DFT results

Compound; Symmetry; System; Method; Density of states within about 0.4 eV of the Fermi level [states/eV per atom]
monoclinic SnGe₆Si; Cm; neutral germanium-site vacancy (site 4 of 12), 32-atom host supercell; vdW-DF2; 0.170
δ-WN; -; -; optB88-vdW; 0.532